{"compound": "PdSeS", "space_group": "Pca21", "method": "rev-vdW-DF2", "unit cell dimension b [Å]": 5.778, "cell length c [Å]": 5.685}
{"compound": "Hf2Te2HF3", "space_group": "Fmmm", "method": "DFT-PBEsol", "remark": "doubtful", "unit cell dimension b [Å]": 8.195}
{"compound": "ferroelectric sodium nitrite", "system": "C-for-N substitution, 25% C-doped", "method": "DFT (r2SCAN)", "unit cell dimension b [Å]": 5.384, "cell length c [Å]": 5.543, "avg. dopant–NN distance (2 neighbors) [Å]": 1.244, "lattice volume change on a per-atom basis [%]": 1.081}
{"compound": "rubidium bromide", "space_group": "Immm", "system": "Sr-for-Rb substitution, 25% Sr-doped, under +3% (110) epitaxial strain", "method": "DFT-PBE", "unit cell dimension b [Å]": 5.112, "cell length c [Å]": 7.229, "avg. dopant–NN distance (6 neighbors) [Å]": 3.393}
{"compound": "Hf4CN3", "space_group": "C2/m", "system": "Zr-for-Hf substitution (next to 1 C and 5 N), 25% Zr-doped", "method": "DFT (r2SCAN)", "unit cell dimension b [Å]": 3.224, "cell length c [Å]": 5.589, "avg. dopant–NN distance (6 neighbors) [Å]": 2.309}
{"compound": "ordered NiGe0.5Si0.5", "space_group": "Pmn21", "method": "DFT-PBE", "unit cell dimension b [Å]": 5.375, "cell length c [Å]": 5.743, "crystallographic density Dx [g/cm^3]": 6.980, "mean nearest-neighbour distance [Å]": 2.324, "separation of the closest pair of atoms [Å]": 2.280}
{"compound": "α-plumbous fluoride", "system": "Ga-for-Pb substitution, 1 out of 8", "method": "DFT-PBEsol", "unit cell dimension b [Å]": 3.791, "cell length c [Å]": 7.627, "avg. dopant–NN distance (7 neighbors) [Å]": 2.373, "lattice volume change on a per-atom basis [%]": -2.493}
{"compound": "SiO2", "space_group": "Ima2", "method": "DFT-PBEsol", "remark": "doubtful", "unit cell dimension b [Å]": 8.643}
{"compound": "Te2Se", "space_group": "C2", "method": "r2SCAN+D3(BJ)", "unit cell dimension b [Å]": 4.457, "cell length c [Å]": 5.630, "crystallographic density Dx [g/cm^3]": 5.921, "mean nearest-neighbour distance [Å]": 2.640, "average distance d_avg from Se to the 2 nearest atoms [Å]": 2.640, "average distance d_avg from Te to the 2 nearest atoms [Å]": 2.734}
{"compound": "ordered Hf0.5Zr0.5Cl4", "space_group": "P2", "method": "PBE+D3(BJ)", "remark": "doubtful", "unit cell dimension b [Å]": 7.431}
{"compound": "diantimony trisulfide", "space_group": "C2/m", "system": "Bi-for-S substitution (3-fold site), 1 out of 18", "method": "r2SCAN+D3(BJ)", "unit cell dimension b [Å]": 3.826, "cell length c [Å]": 9.402, "avg. dopant–NN distance (3 neighbors) [Å]": 2.985}
{"compound": "ZrTiSe3Te", "space_group": "Pm", "method": "r2SCAN+D3(BJ)", "unit cell dimension b [Å]": 3.701, "cell length c [Å]": 6.449}